Simulation summary

LDA run on rutile phase of TiO2, monodomain C2/m phase in a (111) film, in-plane lattice taken 50% of the way from unstrained to that of RuO2, ideal rutile axes a ≤ b, fixed cell at 0 K (remark: the same calculation in r2SCAN+rVV10 missed its lab check; its symmetry isn't settled; undoped rutile TiO2 comes out much too soft) finished: lowest principal static dielectric constant = 109, second-largest eigenvalue of the total (electronic + ionic) dielectric tensor = 298, static dielectric constant κ along the highest-permittivity principal axis = 399
PBEsol run on anatase TiO2 with 1 In for Ti and 1 Ta for Ti in 8 formula units, lowest arrangement found, stress-free, space group P2, the ideal anatase cell's axes a ≤ b, single domain at 0 K and fixed strain (remark: the same calculation in r2SCAN+rVV10 missed its lab check; a very soft mode makes the permittivity uncertain along one axis; functionals disagree over twofold along one direction; functionals disagree on whether it's polar; the cell is polar, so this may be a frozen ferroelectric's response; its symmetry isn't settled) finished: lowest principal static dielectric constant = 21.5, second-largest eigenvalue of the total (electronic + ionic) dielectric tensor = 211, static dielectric constant κ along the highest-permittivity principal axis = 258
r2SCAN+rVV10 with PBEsol's Born charges and ε∞ run on perovskite-type LaInO3, Pnma symmetry, zero-stress reference cell, pseudo-cubic basis c ≥ b ≥ a, single domain, fixed-cell response at 0 K finished: lowest principal static dielectric constant = 22.2, second-largest eigenvalue of the total (electronic + ionic) dielectric tensor = 24.0, static dielectric constant κ along the highest-permittivity principal axis = 27.2
PBEsol run on rutile TiO2 supercell (8 formula units) with 3 Sn substituting for Ti, one quasi-random cell, stress-free, space group C2, the ideal rutile cell's axes a ≤ b, single domain at 0 K and fixed strain (remark: the same calculation in r2SCAN+rVV10 missed its lab check; functionals give different space groups; the cell is polar, so this may be a frozen ferroelectric's response; undoped rutile TiO2 comes out much too soft) finished: lowest principal static dielectric constant = 44.4, second-largest eigenvalue of the total (electronic + ionic) dielectric tensor = 46.2, static dielectric constant κ along the highest-permittivity principal axis = 57.3